DFT results

compound; case; method; remark; result
adsorbed CH3I on the Al-terminated γ-TiAl(110) surface; -; detailed balance with unit sticking on r2SCAN+rVV10//rev-vdW-DF2; "the same calculation in rev-vdW-DF2 missed its lab check on binding energies; the slab's lower magnetic state isn't used"; "base-10 logarithm of the desorption rate constant in s⁻¹ at 200 °C 10.7; base-10 logarithm of the desorption rate constant in s⁻¹ at 300 °C 11.3; base-10 logarithm of the desorption rate constant in s⁻¹ at 400 °C 11.7"
gas-phase dissociative ionization e⁻ + MoO2EtCl → MoO2Et⁺ + Cl + 2 e⁻; -; PBE0-D3(BJ)//ωB97X-D3(BJ); not checked against measurements; Eth (thermochemical, 0 K) 12.51 eV
am-Ga2O3; "Ga atom (bonded to 4 O; to 5 O without the defect; 2.36 Å from the defect) at an O vacancy (charge +2; the missing O was bonded to 4 Ga; nearest metals Ga at 2.1 Å, Ga at 2.2 Å, Ga at 2.3 Å, Ga at 2.4 Å and Ga at 3.3 Å)"; HSE06 on r2SCAN geometries; "such values missed their lab check; a learned potential made the glass"; ⁷¹Ga QCC (C_Q) 18.6 MHz
gaseous BH(NH2)2; name: diaminoborane; ωB97M-V without VV10//ωB97X-D3(BJ); -; permanent electric dipole moment 1.33 D